Computed values

FeO (I41/acd), transition: Néel; r²SCAN+U fit to orders; mean-field Néel temperature T_N from energy mapping 261 K; paramagnetic Curie temperature θp by total-energy mapping of magnetic orders -330 K; width of the magnon spectrum from mapping the energies of magnetic orders onto a spin model 54 meV; spin-wave velocity vsw from exchange constants fitted to different magnetic orders 13.5 km/s [measured: FeO (Fm-3m): Curie-Weiss temperature = -570 K (fcc magnetic ion lattice)]
CoLuI4F (P-42c), transition: Néel; r²SCAN+U fit to orders, mean field; mean-field Néel temperature T_N from energy mapping 2 K
rubidium iron tetrafluoride (P4/mbm), transition: Néel; r²SCAN+U fit to orders; mean-field Néel temperature T_N from energy mapping 357 K; paramagnetic Curie temperature θp by total-energy mapping of magnetic orders -371 K; width of the magnon spectrum from mapping the energies of magnetic orders onto a spin model 37 meV; spin-wave velocity vsw from exchange constants fitted to different magnetic orders 14.8 km/s
Ca5Mn2O7 (P-1), transition: Néel; r²SCAN+U fit to orders; mean-field Néel temperature T_N from energy mapping 30 K; paramagnetic Curie temperature θp by total-energy mapping of magnetic orders -32 K; width of the magnon spectrum from mapping the energies of magnetic orders onto a spin model 3 meV; spin-wave velocity vsw from exchange constants fitted to different magnetic orders 1.6 km/s
tungsten trichloride (Pm-3m), transition: Néel; r²SCAN+U+rVV10 fit to orders, mean field; mean-field Néel temperature T_N from energy mapping 701 K
Mn4KAsSe3 (Amm2), transition: Néel; r²SCAN fit to orders; mean-field Néel temperature T_N from energy mapping 1505 K; paramagnetic Curie temperature θp by total-energy mapping of magnetic orders -2555 K; width of the magnon spectrum from mapping the energies of magnetic orders onto a spin model 168 meV; spin-wave velocity vsw from exchange constants fitted to different magnetic orders 47.9 km/s
NiTeO4 (P21/c), transition: Néel; r²SCAN+U fit to orders, mean field; mean-field Néel temperature T_N from energy mapping 65 K
CrVBr4 (C2/c), transition: Néel; r²SCAN+U+rVV10 fit to orders, mean field; mean-field Néel temperature T_N from energy mapping 73 K